We ran r2SCAN molecular dynamics on the recoil ejection of Ga from the surface of reconstructed clean β-Ga₂O₃(010) (kick along the outward normal to the Ga atom, which has 4 Ga-O bonds to the surface and lies 0.29 Å below the highest atom, 1.37 nm² cell at 0 K, one trajectory after a recoil of 14.6 eV) and found that its kinetic energy of the gallium atom's motion normal to the surface at 8.51 fs into the trajectory is 13.02 eV, its kinetic energy of the gallium atom's motion normal to the surface at 18 fs into the trajectory is 9.90 eV, its kinetic energy of the gallium atom's motion normal to the surface at 26.99 fs into the trajectory is 8.03 eV, its kinetic energy of the gallium atom's motion normal to the surface at 38.98 fs into the trajectory is 6.65 eV, its kinetic energy of the gallium atom's motion normal to the surface at 51.81 fs into the trajectory is 5.97 eV and its kinetic energy of the gallium atom's motion normal to the surface at 63.22 fs into the trajectory is 5.11 eV.